## Hf-doped MgZnO2 (Pmc2₁), 6.25% Hf_Zn, 1.3×10²¹ cm⁻³, ordered alloy, periodic dopants in charge state q = 0, undoped lattice parameters from r2SCAN, w/o SOC
TASK on r²SCAN geometries results
remark: not checked against measurements; one dopant per cell can't show mixed charge states
free carriers per dopant in the host bands: 0.00

## diamond cubic Si in Fd-3m, Pt on Si's site next to Te on Si's site, charge +1, spin 1/2, about Cs symmetry, nucleus: Si with 4 Si at 2.35 to 2.36 Å, 5.88 Å from the atom with the most spin, mean of 2 alike
PBEsol on HSE06 geometries results
spin density integrated over the atom's Voronoi cell: 0.028 electrons

## an O vacancy near the interface of amorphous SiO2 on β-Ga2O3(-201), 0.4 Å into the amorphous SiO2 from interface 1, total charge +2, reaction: H in the O vacancy + H on a nearby anion → the vacancy + H2
HSE06 + transition-state theory with a kT/h prefactor results
remark: one path at one site in one model; an end point may not be fully relaxed; more than one step, with one saddle converged; the reactants have a lower arrangement; not checked against measurements
log10 of the ZPE-corrected forward rate constant in s⁻¹ at 125 °C: 7.5
log10 of the ZPE-corrected forward rate constant in s⁻¹ at 400 °C: 10.0

## ferroelectric orthorhombic ZrO2, Cr in an interstitial position
r2SCAN meta-GGA results
remark: this charge state isn't settled
minimum Cr–O interatomic distance in charge state -1: 1.96 Å
minimum Cr–O interatomic distance in charge state -2: 2.00 Å